Crystal  Space group  System  Theory  Remark  [E(slab + n N) − E(slab) − (n/2) E(N2)]/n without ZPE [eV]
cubic Cu  Fm-3m  free-standing (111) slab, 0.62 nm thick,, 3-atomic-layer slab, ordered N adsorption on the top side at a coverage of 9 × 10¹⁴ atoms/cm²  RPBE on rescaled r2SCAN geometries  not checked against measurements  2.21
Ir  Fm-3m  free-standing 0.67 nm thick (111) film, 3 atomic layers, with 7.8 N atoms/nm² adsorbed in an ordered layer on the top face  r2SCAN  not checked against measurements; the adsorbed layer is unstable against desorbing as molecules  0.20
tetragonal Al2Cu  I4/mcm  free-standing (110) slab, 0.99 nm thick,, ordered nitrogen adsorption at 4.9 atoms/nm² on the upper face of a slab of 9 atomic planes, each side ending in Al initially 1.35 Å from the Al plane beneath  PBEsol on rescaled r2SCAN geometries  not checked against measurements  -0.85
IrAl  Pm-3m  free-standing 0.64 nm thick (110) film, 3 atomic layers, with 7.9 N atoms/nm² adsorbed in an ordered layer on the top face  RPBE on rescaled r2SCAN geometries  not checked against measurements  0.90
cubic Mo  Im-3m  free-standing (111) slab, 0.73 nm thick,, 8-atomic-layer slab, ordered N adsorption on the top side at a coverage of 5.8 × 10¹⁴ atoms/cm²  RPBE on rescaled r2SCAN geometries  not checked against measurements  -1.31
cubic AlNi  Pm-3m  free-standing (100) slab, 0.72 nm thick,, 5 atomic layers thick, Al-terminated top and bottom, top side covered with 6.1 ordered N adatoms per nm²  r2SCAN  not checked against measurements  -1.32
cubic AlRu  Pm-3m  free-standing (110) slab, 1.9 nm thick,, 9-atomic-layer slab, ordered N adsorption on the top side at a coverage of 7.9 × 10¹⁴ atoms/cm²  PBEsol on rescaled r2SCAN geometries  not checked against measurements  -0.32
CoAl  Pm-3m  free-standing 1.2 nm thick (110) film, 6 atomic layers, with 8.9 N atoms/nm² adsorbed in an ordered layer on the top face  r2SCAN on rescaled PBEsol geometries  not checked against measurements  0.25
cubic TiN  Fm-3m  free-standing (100) slab, 0.64 nm thick,, 3-atomic-layer slab, ordered N adsorption on the top side at a coverage of 5.6 × 10¹⁴ atoms/cm²  r2SCAN  not checked against measurements; the adsorbed layer is unstable against desorbing as molecules  1.23
hexagonal Ru  P63/mmc  free-standing (0001) slab, 1.71 nm thick,, 8-atomic-layer slab, ordered N adsorption on the top side at a coverage of 7.9 × 10¹⁴ atoms/cm²  PBEsol on rescaled r2SCAN geometries  not checked against measurements  -0.86
cubic CoSi2  Fm-3m  free-standing (100) slab, 0.71 nm thick,, 5 atomic layers thick, Si-terminated top and bottom, top side covered with 7.1 ordered N adatoms per nm²  r2SCAN  not checked against measurements  -0.90
tetragonal WSi2  I4/mmm  free-standing (110) slab, 0.68 nm thick,, 3-atomic-layer slab, ordered N adsorption on the top side at a coverage of 5.6 × 10¹⁴ atoms/cm²  RPBE on rescaled r2SCAN geometries  not checked against measurements  -0.22
hexagonal MoP  P-6m2  free-standing (10-10) slab, 1.12 nm thick,, 8 atomic layers thick, inequivalent surfaces, P-terminated top covered by an ordered nitrogen overlayer at 9.7 atoms nm⁻²  r2SCAN  not checked against measurements; the adsorbed layer is unstable against desorbing as molecules  1.06
cubic Rh  Fm-3m  free-standing (111) slab, 0.66 nm thick,, 3-atomic-layer slab, ordered N adsorption on the top side at a coverage of 8 × 10¹⁴ atoms/cm²  PBEsol on rescaled r2SCAN geometries  not checked against measurements  -0.15
orthorhombic NiSi  Pnma  free-standing (010) slab, 1.17 nm thick,, 7-atomic-layer slab, ordered N adsorption on the top side at a coverage of 3.5 × 10¹⁴ atoms/cm²  RPBE on rescaled r2SCAN geometries  not checked against measurements  -0.60
hexagonal TaN  P-6m2  free-standing (0001) slab, 0.72 nm thick,, 5 atomic layers thick, Ta-terminated top and bottom, top side covered with 6.7 ordered N adatoms per nm²  RPBE on rescaled r2SCAN geometries  not checked against measurements  -2.07
cubic Ta  Im-3m  free-standing (110) slab, 1.17 nm thick,, 5-atomic-layer slab, ordered N adsorption on the top side at a coverage of 6.5 × 10¹⁴ atoms/cm²  PBEsol on rescaled r2SCAN geometries  not checked against measurements  -2.24